r²SCAN ΔSCF on r²SCAN+rVV10 geometries gives a C atom (in C6H16NSi; bonded to H, N and 2 C; one of 2 alike) of reacted SiH3(NiPr2) (split into C6H16NSi (on O) and H (on Hf)) on clean monoclinic HfO₂(1̄11) surface (coverage 0.76 per nm²) (remark: not checked against measurements; other products may be lower) a core-level C 1s binding-energy shift (relative to C bonded to H, N and 2 C in gaseous SiH3(NiPr2)) of -0.27 eV, an initial-state part of the C 1s shift (relative to C bonded to H, N and 2 C in gaseous SiH3(NiPr2)) of 0.76 eV and a final-state (screening) part of the C 1s shift (relative to C bonded to H, N and 2 C in gaseous SiH3(NiPr2)) of -1.03 eV.